Within r2SCAN+rVV10, S$_2$TeZr (P2$_1$/m) is found to have an occupied S 3p band center relative to the valence band maximum of -3.53 eV.
Within r2SCAN+rVV10, FeKSe$_3$Zr (P2$_1$/m) is found to have an occupied Se 4p band center relative to the valence band maximum of -3.32 eV.
Within r2SCAN+rVV10, BaGa2Se4 (Cccm) is found to have an occupied Se 4p band center relative to the valence band maximum of -1.70 eV.
Ba2TaVS6 (C2/m) was studied in r2SCAN, where its occupied S 3p band center relative to the valence band maximum equals -2.74 eV.